- SeO2(100)/SrCaSn(001) interface: r2SCAN+rVV10 with HSE06 band edges valence offset (film less substrate) -2.81 eV, conduction offset (film less substrate) 1.59 eV
- La2TiO5(001)/CaF2(110) interface: r2SCAN+rVV10 with HSE06 band edges valence offset (film less substrate) 2.65 eV, conduction offset (film less substrate) -1.74 eV
- Gd2Ti2O7(100)/zinc-blende BN(100) interface: r2SCAN+rVV10 with HSE06 band edges (remark: 4f levels left out) valence offset (film less substrate) -2.77 eV, conduction offset (film less substrate) -4.07 eV
- SiGe(110)/KNiF3(110) interface: r2SCAN+rVV10 with HSE06 band edges valence offset (film less substrate) 4.06 eV, conduction offset (film less substrate) -1.18 eV
- PbS(111)/NiTiO3(0001) interface: r2SCAN+rVV10 with HSE06 band edges valence offset (film less substrate) 2.71 eV
- Cmc21 Cs2Se3(010) on F-43m GaAs(100): r2SCAN+rVV10 with HSE06 band edges valence offset (film less substrate) -0.84 eV, conduction offset (film less substrate) -0.51 eV
- CaPtF6(12-32)/MgGeO3(110) interface: r2SCAN+rVV10 with HSE06 band edges valence offset (film less substrate) -2.04 eV, conduction offset (film less substrate) -1.98 eV
- SnSe2(0001)/KMgF3(100) interface: r2SCAN+rVV10 with HSE06 band edges valence offset (film less substrate) 2.91 eV, conduction offset (film less substrate) -5.62 eV
- CuCl(110)/cubic ZnS(110) interface: r2SCAN+rVV10 with dielectric-dependent hybrid r2SCAN band edges (remark: not checked against measurements) valence offset (film less substrate) 0.81 eV, conduction offset (film less substrate) -0.11 eV
- F-43m InAs(100) on P4/nmm SnO(001): r2SCAN+rVV10 with HSE06 band edges valence offset (film less substrate) 0.07 eV, conduction offset (film less substrate) 0.12 eV
- SnO(001)/SrNb6O16(010) interface: r2SCAN+rVV10 with HSE06 band edges valence offset (film less substrate) 2.72 eV, conduction offset (film less substrate) -0.18 eV
- ZnAl2Se4(100)/Y2MoO6(100) interface: r2SCAN+rVV10 with HSE06 band edges valence offset (film less substrate) 1.56 eV, conduction offset (film less substrate) 1.45 eV
- KErS2(0001)/BaS3(101) interface: r2SCAN+rVV10 with HSE06 band edges (remark: 4f levels left out) valence offset (film less substrate) -0.26 eV, conduction offset (film less substrate) 0.49 eV
- ScAlN2(010) [wurtzite (10-10)]/monoclinic HfZrO4(001) [ferroelectric hafnia (100)] interface: r2SCAN+rVV10 with HSE06 band edges valence offset (film less substrate) 2.00 eV, conduction offset (film less substrate) 0.49 eV
- As2S3(010)/Cu2ZnSiTe4(110) interface: r2SCAN+rVV10 with HSE06 band edges valence offset (film less substrate) -1.63 eV, conduction offset (film less substrate) 0.20 eV
- triclinic HfZrO4(001) [baddeleyite (001)]/La2Si2O7(011) interface: r2SCAN+rVV10 with HSE06 band edges valence offset (film less substrate) -0.71 eV, conduction offset (film less substrate) -2.29 eV
- TeO2(101)/ZnTe(110) interface: r2SCAN+rVV10 with HSE06 band edges valence offset (film less substrate) -2.42 eV, conduction offset (film less substrate) -0.33 eV
- CuSbS2(001)/PbS(111) interface: r2SCAN+rVV10 with HSE06 band edges valence offset (film less substrate) -0.97 eV
- InGaAs2(100) [zincblende (110)]/ZnSe(110) interface: r2SCAN+rVV10 with HSE06 band edges (remark: not checked against measurements) valence offset (film less substrate) 1.11 eV, conduction offset (film less substrate) -0.68 eV
- Ge(100)/ZnSiAs2(100) interface, fit 3: r2SCAN+rVV10 with dielectric-dependent hybrid r2SCAN band edges (remark: this method missed its lab check) valence offset (film less substrate) 0.93 eV, conduction offset (film less substrate) -0.23 eV
- F-43m SiGe(110) on P-4m2 Ga2AsP(100) [zincblende (110)]: r2SCAN+rVV10 with dielectric-dependent hybrid r2SCAN band edges (remark: not checked against measurements) valence offset (film less substrate) 0.53 eV, conduction offset (film less substrate) -0.30 eV
- CaZn2As2(0001)/cubic C(110) interface: r2SCAN+rVV10 with HSE06 band edges valence offset (film less substrate) 1.07 eV, conduction offset (film less substrate) -3.02 eV
- cubic GaN(110)/tetragonal BaTiO3(110) interface: r2SCAN+rVV10 with HSE06 band edges valence offset (film less substrate) 1.63 eV, conduction offset (film less substrate) 1.35 eV
- Sr2GeSe4(100)/CaF2(110) interface: r2SCAN+rVV10 with HSE06 band edges valence offset (film less substrate) 4.49 eV, conduction offset (film less substrate) -2.37 eV
- MgSiAs2(001)/AlInAs2(001) [zincblende (100)] interface, fit 2: hybrid DFT (HSE06) (remark: not checked against measurements) valence offset (film less substrate) -0.15 eV, conduction offset (film less substrate) 0.18 eV
- InVO4(010)/Al4C3(0001) interface: r2SCAN+rVV10 with HSE06 band edges valence offset (film less substrate) -3.54 eV, conduction offset (film less substrate) -1.03 eV
- F-43m CdSe(110) on P-4m2 CdZnTe2(100) [zincblende (110)], fit 2: r2SCAN+rVV10 (remark: not checked against measurements) valence offset (film less substrate) -0.86 eV, conduction offset (film less substrate) -1.06 eV
- SiC(110) [F-43m]/Lu2O3(110) interface: r2SCAN+rVV10 with HSE06 band edges valence offset (film less substrate) 2.36 eV, conduction offset (film less substrate) -1.13 eV
- ZnGa2Se4(001)/YN(100) interface: r2SCAN+rVV10 with HSE06 band edges valence offset (film less substrate) -0.12 eV, conduction offset (film less substrate) 1.25 eV
- cubic La2O3(110)/RuGa2(111) interface: r2SCAN+rVV10 with HSE06 band edges valence offset (film less substrate) -4.05 eV, conduction offset (film less substrate) 0.27 eV
- MgSiAs2(100)/K2PdCl6(111) interface: r2SCAN+rVV10 with HSE06 band edges valence offset (film less substrate) 1.56 eV, conduction offset (film less substrate) 1.18 eV
- I4/mmm Ca4As2O(001) on P-43m Cu3NbS4(110): r2SCAN+rVV10 with HSE06 band edges valence offset (film less substrate) 1.62 eV, conduction offset (film less substrate) 0.90 eV